At the r²SCAN ΔSCF level, a Ga atom (with a share of the trapped electrons; neighbours O at 1.79, 1.97 and 1.99 Å; nearest metal Ga at 2.44 Å; 1.23 Å from the defect) at an O vacancy (charge 0; the missing O was bonded to 2 Ga and 1 Zn; nearest metals Ga at 1.2 Å, Ga at 1.5 Å, Zn at 2.7 Å, Ga at 3.5 Å and Zn at 3.6 Å) in a-Ga-Zn-O (cation ratio Ga:Zn = 2:1) (remark: not checked against measurements; a learned potential made the glass; includes a lasting rearrangement of the glass) shows a Ga 2p core-level binding energy shift relative to the Ga average in the defect-free film of -0.28 eV.
According to LAK ΔSCF on r²SCAN geometries, a Ga atom (with a share of the trapped electrons; neighbours O at 1.92, 1.95 and 1.96 Å; H at 2.03 Å; nearest metal Ga at 2.38 Å; 1.36 Å from the defect) at an O vacancy holding one H (charge -1; as H on metal; the missing O was bonded to 3 Ga; nearest metals Ga at 1.4 Å, Ga at 1.9 Å, Ga at 2.0 Å, Ga at 3.2 Å and Ga at 3.5 Å) in amorphous In-Ga oxide (In:Ga = 1:5) (remark: not checked against measurements; a learned potential made the glass; metals trap two of the electrons, and in HSE06 such forms are almost never as stable as charge +1; without the cell's charged background, about 0.2 eV higher per unit of positive charge) has a Ga 2p core-level binding energy shift relative to the Ga average in the defect-free film of -0.32 eV.
At the r²SCAN ΔSCF level, a Ga atom (neighbours O at 1.85, 1.89, 1.91 and 1.93 Å; nearest metal Ga at 3.05 Å; 3.97 Å from the defect) at an O vacancy (charge +2; the missing O was bonded to 3 Ga; nearest metals Ga at 1.9 Å, Ga at 2.8 Å, Ga at 2.9 Å, Ga at 3.1 Å and Ga at 3.6 Å) in a-Ga-Zn-O (cation ratio Ga:Zn = 5:1) (remark: not checked against measurements; a learned potential made the glass; includes a lasting rearrangement of the glass; without the cell's charged background, about 0.2 eV higher per unit of positive charge) shows a Ga 2p core-level binding energy shift relative to the Ga average in the defect-free film of 0.71 eV.
According to HSE06 ΔSCF on r²SCAN geometries, a Ga atom (with a share of the trapped electrons; neighbours O at 1.85, 1.87 and 1.89 Å; nearest metal Ga at 2.46 Å; 1.64 Å from the defect) at an O vacancy with one H 2.2 Å away (charge -1; as H on metal; the missing O was bonded to 2 Ga and 2 Zn; the metals nearest to the vacant site are Ga at 1.4 Å, Ga at 1.6 Å, Zn at 2.1 Å, Zn at 2.6 Å and Zn at 2.7 Å) in a-Ga-Zn-O (cation ratio Ga:Zn = 1:1) (remark: not checked against measurements; a learned potential made the glass; metals trap two of the electrons; without the cell's charged background, about 0.2 eV higher per unit of positive charge) has a Ga 2p core-level binding energy shift relative to the Ga average in the defect-free film of -0.75 eV.